{"compound": "third intermediate in the aqueous cleavage of the Ge-O bond of Ge(OH)3-OH by H2O2 (keeping its O-O bond)", "system": "3 further explicit waters, etchant at 1 mol/L, associative path; at this point: adduct", "method": "ωB97M-V/SMD//B3LYP-D4", "Wiberg bond index of the Ge–O bond to the leaving group": 0.37, "q_IAO(central Ge) [e]": 1.73, "IAO-derived partial atomic charge on the O being displaced [e]": -0.70}